{"compound": "Si(110) slab with every first-layer Si singly terminated by H", "system": "C atom (in C3H9Si; bonded to 3 H and Si; one of 3 alike) of the adsorbed product of the step Si-H* + SiMe3(NMe2) → Si-SiMe3* + HNMe2, surface concentration Γ = 0.80 nm⁻²", "method": "r2SCAN ΔSCF on r2SCAN+rVV10 geometries", "remark": "its lab check passed, but had no case like this; the product may have lower forms", "core-level C 1s binding energy (from the vacuum level of the adsorbate-free surface, calibrated to one measured line) [eV]": 288.70}
{"compound": "non-crystalline Ta₃N₅", "system": "reaction Ta-N + HF → Ta-F + H-N of one molecule with one Ta-N bond, search over bonds of this kind, lowest result", "method": "r2SCAN+rVV10", "remark": "this method missed its lab check on reaction energies; a learned potential made the glass; the search is unsure in glasses with a metal; the attacked bond doesn't fully break", "reaction energy (from the free gas and the empty glass, negative if favourable) [eV]": -1.97}